DFT results

With r2SCAN, we obtain for NaMgBi in Pnma a density of 5.08 g/cm³, an energy above competing phases of 12 meV/atom and a cohesive energy of 2.21 eV/atom.

Calculations on Ca₂CuZn₂P₃ in P6₃/mmc with PBE yield a calculated band gap of 0.3 eV.